Simulation summary

Mg2Al2Se5 (P-3m1), interstitial Al, in the growth that favours it most by r²SCAN+rVV10 with HSE06 band edges (remark: further charges may be stable) -> formation energy (EF = Eg/2) 1.09 eV
monoclinic HfO2 (No. 14), nitrogen–lutetium complex (N_O–Lu_Hf) by HSE06 -> pair binding energy (Lu_Hf^{-} + N_O^{-} -> (Lu_Hf-N_O)^{2-}, energy released on pairing) -0.40 eV
YAuAl3 (I4mm), (001) surface, ending in half a plane of Y over Al by r2SCAN -> electron work function 3.7 eV
4H-SiC, fluorine–germanium complex (F_i–Ge_Si) by r2SCAN -> (+/-) level relative to the valence band maximum 0.47 eV
A-phase VO2 (No. 130), (001) surface, outermost layer VO2, subsurface VO2 by r²SCAN+U -> γ_surf 1.1 J/m^2
MgNi2O3 (No. 71), (103) surface, outermost layer MgNi2O3, subsurface MgNi2O3 by r²SCAN+U -> site-projected magnetic moment of the outermost Ni atoms 1.65 Bohr magnetons
Ti8PdZn3 (No. 123), (001) surface, outermost layer Ti, subsurface Ti and Pd by r2SCAN -> electron work function 3.7 eV
Zr(PO4)F (C2/c), F vacancy, in the growth that favours it most by r²SCAN with HSE06 band edges (remark: further charges may be stable) -> charge-state +1 formation energy (EF at the VB maximum) -1.45 eV, charge-state 0 formation energy (EF at the VB maximum) 2.94 eV, charge-state -1 formation energy (EF at the VB maximum) 7.90 eV, charge-state -2 formation energy (EF at the VB maximum) 14.13 eV
Bi2GeS4 (No. 166), (0001) surface, outermost layer S, subsurface Bi, from the bulk band edges by r²SCAN+rVV10 -> electron affinity χ 5.1 eV
ZrO2 (Pca21), Au on Zr's site by HSE06 -> (2-/3-) level relative to the valence band maximum 3.30 eV, (2-/3-) level's depth below the conduction band minimum 2.20 eV
LaTiCrAl20 (No. 227), statistically disordered mixed crystal by r2SCAN -> formation energy from the elements -0.2 eV atom⁻¹
BaSr2FeO5 (No. 71), (011) surface, outermost layer half a layer of Ba, subsurface O by r2SCAN -> site-projected magnetic moment of the outermost Fe atoms 3.07 Bohr magnetons
C3H12NNaO8P2 (No. 2), substitutional sulfur impurity at the oxygen site, on the 2i (0.36, 0.3, 0.97) site by r²SCAN+rVV10 with HSE06 band edges -> (+/0) level relative to the valence band maximum 1.36 eV, (+/0) level's depth below the conduction band minimum 5.32 eV
anti-CdI2-type Ti2O, (01-11) surface, outermost layer Ti, subsurface O by r2SCAN -> electron work function 3.5 eV
BaZnPF (P4/nmm), P on F's site by DD-RSH-CAM (remark: further charges may be stable) -> (0/-) level relative to the valence band maximum 1.22 eV, (0/-) level's depth below the conduction band minimum 0.52 eV
alpha-Al2O3 (No. 167), magnesium–magnesium complex (Mg_Al–Mg_Al) by HSE06 -> net magnetic moment of the defect with charge 0 2 Bohr magnetons, net magnetic moment of the defect with charge -1 1 Bohr magnetons, net magnetic moment of the defect with charge -2 0 Bohr magnetons
paraelectric hexagonal YMnO3, (10-10) surface, outermost layer MnO2, subsurface Y2O2 by r²SCAN+U -> displacement of surface manganese atoms away from the middle of the slab -0.36 angstrom
LaZn3As3 (Pnma), Mg on La's site, in the growth that favours it most by r²SCAN with HSE06 band edges -> formation energy (EF = Eg/2) 0.60 eV
Bi2TeS2 (No. 160), substitutional iron impurity at the bismuth site, 3a site at x = 0, y = 0, z = 0, growth conditions giving the lowest defect formation energy by r²SCAN+rVV10 with HSE06 band edges -> formation energy (EF = Eg/2) 1.11 eV
Y5Cu3 (No. 123), (101) surface, outermost layer Cu, subsurface Y by r2SCAN -> electron work function 3.5 eV
NdNiAl (No. 189), (10-10) surface, outermost layer Nd, subsurface Ni by r2SCAN -> displacement of surface neodymium atoms away from the middle of the slab -0.12 angstrom
Ca3Zn3Al (Cmcm), (001) surface, ending in Ca over Zn by r2SCAN -> electron work function 2.6 eV
bixbyite In2O3 (No. 206), zinc–nitrogen complex (Zn_In–N_O) by r2SCAN (remark: at or just beyond a band edge in HSE06) -> (-/2-) level relative to the valence band maximum 2.10 eV
Pd3Zn5 (No. 65), (110) surface, outermost layer half a layer of Zn, subsurface Pd by r2SCAN -> direction-averaged surface stress (tensile positive) 1.4 N/m
hafnon (HfSiO4), silicon–oxygen divacancy (V_Si–V_O) by HSE06 (remark: the host may rearrange around v_O–v_Si(+1); v_O–v_Si can rearrange into a lower defect; v_Si can rearrange into a lower defect) -> pair binding energy (V_O^{2+} + V_Si^{-} -> (V_O-V_Si)^{+}, energy released on pairing) 4.38 eV
Zr3Sn2Se8 (C2/m), interstitial Se, in the growth that favours it most by r²SCAN+rVV10 with HSE06 band edges (remark: further charges may be stable) -> formation energy (EF = Eg/2) 0.65 eV
CdInPS (No. 160), substitutional carbon impurity at the phosphorus site, under the most favorable growth conditions for the defect by r²SCAN+rVV10 with HSE06 band edges -> formation energy (EF = Eg/2) 2.64 eV
SrTeO4 (Pbcn), interstitial H, in the growth that favours it most by r²SCAN with HSE06 band edges -> formation energy (EF = Eg/2) 0.06 eV
red ZnP2, zinc vacancy hopping, ion charge: 2, path: the easiest that leads in all three directions by r²SCAN on a learned potential's paths -> 3D migration barrier 1.61 eV
CsErZnSe3 (No. 63), erbium on the zinc site, under the most favorable growth conditions for the defect by r²SCAN+rVV10 with HSE06 band edges (remark: further charges may be stable) -> charge-state +1 formation energy (EF at the VB maximum) -0.04 eV, charge-state -1 formation energy (EF at the VB maximum) 5.47 eV
CsHg5Cl11 (C2/m), (110) surface, ending in Cl over Hg (out of HgCl) and Cl, from the bulk band edges by r²SCAN+rVV10 -> electron affinity χ 4.5 eV
Sr4Bi2O (I4/mmm), (101) surface, ending in SrO over Sr, from the bulk band edges by HSE06 -> ionisation energy 2.3 eV